compound; symmetry; case; method; E_vac − EF [eV]
EuMn2As2(10-12) surface; P-3m1; half a layer of Eu termination above Mn; r²SCAN; 2.6
Ti2Pt2AlSb; I-42d; (001) surface, ending in Ti2AlSb over 2 Pt; r²SCAN; 3.9
Cu2HgSnTeS3(110) surface; Cm; Hg termination above Te; r²SCAN; 5.0
ZrFe4Si2; Pnnm; (110) surface, ending in Fe over Fe and FeSi; r²SCAN; 4.0
TbCoC2(011) surface; Amm2; half a layer of Tb termination above C; r²SCAN; 2.4
SrPdAgGe2(101) surface; I-4m2; Sr termination above Pd; r²SCAN; 2.1
YZn5; P6/mmm; (10-11) surface, ending in Zn over Zn and Zn; r²SCAN; 4.2
BaMgAu2Zn2(0001) surface; P-3m1; AuZn termination above Mg; r²SCAN; 4.6
LaPdIn2; Cmcm; (001) surface, ending in LaPd over In; r²SCAN; 2.8
FeCo6Al5(021) surface; Cmmm; Co termination above Al, Co, Al, Co and Fe; r²SCAN; 4.3
Cu4NiSi2S7(1-21) surface; P1; 5 S (out of 7 S) termination above Cu4NiSi2; r²SCAN; 5.3
ScIr3B2; P6/mmm; (11-21) surface, ending in ScIr2B2 over Ir; r²SCAN; 4.9
Zn3Al5(104) surface; P4/mmm; Zn3Al5 termination above Zn3Al5; r²SCAN; 4.1
ordered NiGe0.75Si0.25(100) surface; Pm; Ge termination above 2 Ni; r²SCAN; 4.8
In3SeS3(211) surface; I-43m; half a layer of S termination above In2S2; r²SCAN; 4.5
La2Ni2GeSi; P-6m2; (10-10) surface, ending in 2 La over NiSi; r²SCAN; 2.5
Zr4Pd2O(100) surface; Fd-3m; half a layer of Zr termination above Zr; r²SCAN; 3.5
CaCu5-type SrCu5(10-11) surface; P6/mmm; half a layer of Cu termination above SrCu2; r²SCAN; 3.0
PuNi5(10-10) surface; P6/mmm; Ni termination above 2 Ni; r²SCAN; 4.8
Y3PdPt2In3(10-10) surface; P-62m; half a layer of In termination above YPdIn; r²SCAN; 3.9
ordered Fe3Sn0.5Si0.5(001) surface; P4/mmm; 2 Fe termination above FeSi; r²SCAN; 4.3
Nb3S4; P63/m; (11-20) surface, ending in half a plane of S over Nb; r²SCAN; 4.7
Ba5Al5Sn(10-11) surface; P-6m2; Ba (out of BaAl) termination above half a layer of Ba and Al3Sn; r²SCAN; 2.0
ZrCoGa; P-62m; (10-10) surface, ending in half a plane of Ga over ZrCoGa; r²SCAN; 4.2